{"formula": "InGaZnO4 in the amorphous state", "case": "Zn atom (bonded to 5 O; 2.34 Å from the defect) at interstitial H (charge +1; as a hydroxyl; nearest metals Zn at 2.3 Å, Ga at 2.4 Å, Zn at 2.8 Å, In at 3.0 Å and Ga at 3.1 Å)", "xc": "r²SCAN", "remark": "not checked against measurements; a learned potential made the glass; the structure isn't a minimum in HSE06; includes a lasting rearrangement of the glass; without the cell's charged background, about 0.2 eV higher per unit of positive charge; with the core hole its sign may differ", "initial-state zinc 1s core-electron binding energy minus its mean value in the film without defects [eV]": 0.14, "Zn 1s binding energy shift in the initial-state approximation, relative to the same atom without the defect [eV]": 0.33}